Computed values

Formula & Space group & System & Theory & Result \\
\hline
HfRh6SiP3 & P-6 & neutral missing Rh atom (v_Rh) (11-fold site), 33-site supercell & r2SCAN+SOC & N(E) within ~0.4 eV of EF 0.438 states/eV per atom \\
WMoGe2Si2 & P4/mmm & neutral missing Mo atom (v_Mo), 24-site supercell & r2SCAN & N(E) within ~0.4 eV of EF 0.203 states/eV per atom \\
Mn2FeInN & P4/mmm & - & TM & N(E) within ~0.4 eV of EF 0.728 states/eV per atom; spin polarisation in the vicinity of the Fermi level -57.15 %; maximum atom-resolved spin moment 3.103 μB \\
Ta15PbW16 & I4mm & - & r2SCAN & N(E) within ~0.4 eV of EF 0.669 states/eV per atom \\
1T-HfTe2 & P-3m1 & Zn substituting for Hf, 1 in 9 & r2SCAN & N(E) within ~0.4 eV of EF 0.285 states/eV per atom \\
InSbSe4 & P2/m & Br atom occupying a Se lattice site (Br_Se) (next to 2 In, 1 Sb and 1 Se), sublattice concentration 1/16 & rVV10 & N(E) within ~0.4 eV of EF 0.565 states/eV per atom \\
ZrTiVSe6 & Cm & - & vdW-DF2 & N(E) within ~0.4 eV of EF 0.503 states/eV per atom; spin polarisation in the vicinity of the Fermi level 60.91 %; maximum atom-resolved spin moment 1.258 μB; enthalpy of mixing ΔH_mix from the C2/m end members Ti2VSe6 and Zr2VSe6 6.455 meV atom⁻¹ \\
YTaCo4B4 & P4/mmm & neutral antisite Y on the Co sublattice (Y_Co), 40-site supercell & HSE06 & N(E) within ~0.4 eV of EF 0.323 states/eV per atom \\
Mg2Ga9Al & P4/mmm & Zn atom occupying a Ga lattice site (Zn_Ga) (site 1 of 4), sublattice concentration 1/18 & optB86b-vdW & N(E) within ~0.4 eV of EF 0.366 states/eV per atom \\
Y2Pt2Pd4B & I4/mmm & - & LDA & N(E) within ~0.4 eV of EF 0.362 states/eV per atom \\
Ag2CuAl & P2/m & neutral interstitial C (C_i), 32-site supercell & HSE06 & N(E) within ~0.4 eV of EF 0.224 states/eV per atom \\
Sr2Cu & C2/m & neutral missing Cu atom (v_Cu), 36-site supercell & SOGGA & N(E) within ~0.4 eV of EF 0.862 states/eV per atom \\